According to r2SCAN-D4//ωB97X-D3(BJ), the gas-phase protolysis Pt(CH3)2(cod) + CH3CH2OH → Pt(CH3CH2O)(CH3)(cod) + CH4 (cod: 1,5-cyclooctadiene) (remark: the same calculation in ωB97M-V missed its lab check on activation energies) has an activation enthalpy at 298 K (from separated reactants, singlet path) of 102.1 kJ/mol.

At the PBE0-D3(BJ)//ωB97X-D3(BJ) level, the gas-phase reaction HfCl4 + Si(OH)3(Si(OH)3) → Hf(Si(OH)3)Cl3 + SiCl(OH)3 (second reactant: a molecular model of an oxygen vacancy, which is an Si-Si bond; surface modeled: silica) (remark: not checked against measurements; the saddle lies below the separated products; another of the model's groups binds in the highest saddle, which may lie too low; a lower saddle may exist) shows an activation enthalpy at 298 K (from separated reactants, singlet path) of 55.7 kJ/mol.

According to PBE0-D3(BJ)//ωB97X-D3(BJ), F + Ga(CH₃)₃ → HF + Ga(CH₂)(CH₃)₂ (abstraction, gas phase) (remark: the same calculation in ωB97M-V missed its lab check on activation energies; the saddle lies below the separated products) has an activation enthalpy at 298 K (from separated reactants, doublet path) of -160.0 kJ/mol.

At the r2SCAN-D4//ωB97X-D3(BJ) level, the gas-phase reaction WOF₂I₂ + HI → WOFI₃ + HF (remark: the same calculation in ωB97M-V missed its lab check on activation energies) shows an activation enthalpy at 298 K (from separated reactants, singlet path) of 61.1 kJ/mol.

At the r2SCAN-D4//ωB97X-D3(BJ) level, the gas-phase protolysis W(CH3)6 + CH3OH → W(CH3O)(CH3)5 + CH4 (remark: the same calculation in ωB97M-V missed its lab check on activation energies) shows an activation enthalpy at 298 K (from separated reactants, singlet path) of 27.1 kJ/mol.

At the ωB97M-V//ωB97X-D3(BJ) level, InCp + CH₃OH → In(CH₃O) + CpH (gas phase) (remark: this method missed its lab check on activation energies; the saddle lies below the separated products) shows an activation enthalpy at 298 K (from separated reactants, singlet path) of 62.0 kJ/mol.

According to r2SCAN-D4//ωB97X-D3(BJ), the gas-phase reaction MoCl₃F₃ + HCl → MoCl₄F₂ + HF (remark: the same calculation in ωB97M-V missed its lab check on activation energies) has an activation enthalpy at 298 K (from separated reactants, singlet path) of 68.9 kJ/mol.

At the CCSD(T)//ωB97X-D3(BJ) level, the gas-phase protolysis SiBr3OH + H2O → SiBr2(OH)2 + HBr (remark: the same calculation in ωB97M-V missed its lab check on activation energies; part of the path wasn't followed, so the barrier may be higher; its basis overbinds saddles with such heavy atoms, so the barrier is probably too low) shows an activation enthalpy at 298 K (from separated reactants, singlet path) of 60.2 kJ/mol.

According to ωB97M-V//ωB97X-D3(BJ), the protonolysis of Si(CH₃)₂(N(CH₃)₂)(OCH₃) by CH₃OH in the gas phase, yielding Si(CH₃)(N(CH₃)₂)(OCH₃)₂ and CH₄ (remark: this method missed its lab check on activation energies) has an activation enthalpy at 298 K (from separated reactants, singlet path) of 161.4 kJ/mol.

At the ωB97M-V//ωB97X-D3(BJ) level, the gas-phase reaction Mo((CH3)3CN)2(N(CH3)2)2 + SiH3OH → Mo((CH3)3CNH)((CH3)3CN)(N(CH3)2)2(OSiH3) (second reactant: a molecular model of a lone silanol, in its smallest model; surface modeled: silica) (remark: not checked against measurements) shows an activation enthalpy at 298 K (from separated reactants, singlet path) of 15.8 kJ/mol.

According to PBE0-D3(BJ)//ωB97X-D3(BJ), F + Al(C₂H₅)₃ → HF + Al(CH₃CH)(C₂H₅)₂ (abstraction, gas phase) (remark: the same calculation in ωB97M-V missed its lab check on activation energies; the saddle lies below the separated products) has an activation enthalpy at 298 K (from separated reactants, doublet path) of -199.1 kJ/mol.

According to PBE0-D3(BJ)//ωB97X-D3(BJ), the gas-phase oxidative addition Rh(C₂H₄)₂(acac) + SiH₂Cl₂ → RhH(SiHCl₂)(C₂H₄)₂(acac), acac = pentane-2,4-dionate (acac: acetylacetonate) (remark: the same calculation in ωB97M-V missed its lab check on activation energies) has an activation enthalpy at 298 K (from separated reactants, singlet path) of 4.1 kJ/mol.

At the PBE0-D3(BJ)//ωB97X-D3(BJ) level, the gas-phase reaction GaF₃ + CH₃SH → Ga(CH₃S)F₂ + HF (remark: the same calculation in ωB97M-V missed its lab check on activation energies; the saddle lies below the separated products) shows an activation enthalpy at 298 K (from separated reactants, singlet path) of -55.8 kJ/mol.

According to PBE0-D3(BJ)//ωB97X-D3(BJ), gas-phase Sc(N(CH₃)₂)3 + OH -> Sc(CH₃NCH₂)(N(CH₃)₂)2 + H₂O (remark: the same calculation in ωB97M-V missed its lab check on activation energies; the saddle lies below the separated products) has an activation enthalpy at 298 K (from separated reactants, doublet path) of -221.3 kJ/mol.

At the PBE0-D3(BJ)//ωB97X-D3(BJ) level, the reaction of Co(acac)2 with SiH₂Cl₂ in the gas phase to give Co(acac)Cl and SiH₂ClOC(CH₃)(CHC(CH₃)(O)) (acac: acetylacetonate) (remark: not checked against measurements; the saddle lies below the separated products) shows an activation enthalpy at 298 K (from separated reactants, quartet path) of 25.0 kJ/mol.

At the r2SCAN-D4//ωB97X-D3(BJ) level, the gas-phase reaction Sn(CH₃)I₃ + HI → SnI₄ + CH₄ (remark: the same calculation in ωB97M-V missed its lab check on activation energies) shows an activation enthalpy at 298 K (from separated reactants, singlet path) of 125.1 kJ/mol.